DFT results

According to GGA-PBEsol, substitutional Ar on the Cu site at the 1/2⟨110⟩ 60° dislocation in copper (Cu) (Fm-3m) (b = 1/2⟨110⟩, line direction ⟨110⟩, slip plane (111), defect spacing of 7.6 Å along the line) has a d_NN(Ar) in the bulk of 2.59 angstrom and a net charge on the argon atom from Löwdin population analysis, in the bulk of 0.20 e.